Computed values

Task: estimate the HSE06 result for a dangling bond of Si3≡Si• type near the Si(001)/HfO<sub>2</sub> interface (0.7 Å into the Si from interface 2, the lower (001) face of Si against HfO2, total charge 0, reaction: Si-H + NH3 → Si-NH2 + H2) (remark: one path at one site in one model; an end point may not be fully relaxed; the products have a lower arrangement; not checked against measurements).
Answer: energy of the reaction end point, taking the isolated charge-neutral passivated site plus NH<sub>3</sub>(g) as zero -0.37 eV